DFT results

compound  space group  system  method  magnetic moment [Bohr magnetons per atom]
VCsS2  C2/c  in the CsVSe2 lattice  v2-sregTM  0.3
SnRu2MnSc2  P-3m1  -  r²SCAN  0.5